DFT results

TaMo<sub>15</sub> (space group Pm-3m), neutral point defect V<sub>Mo</sub> (site 3 of 4), 32-atom supercell, Ta-rich conditions
functional: MACE-MPA-0 (machine-learned potential)
defect formation energy: 3.13 eV

AgCu4F8 (space group C2/m), neutral F vacancy (site 2 of 3), 26-atom cell, from the pure elements
functional: GGA-PBEsol
defect formation energy: 2.96 eV

TiMnO<sub>4</sub> (space group Cccm), neutral point defect V<sub>O</sub> (next to 1 Mn and 2 Ti), 36-atom supercell, referenced to the pure elements
functional: r2SCAN+rVV10
remark: doubtful: it includes the strain energy of another functional's geometry
defect formation energy: 3.70 eV

PtPd<sub>2</sub>In (space group P4/mmm), neutral point defect In<sub>Pt</sub>, 32-atom supercell, referenced to the pure elements
functional: r²SCAN
defect formation energy: -0.76 eV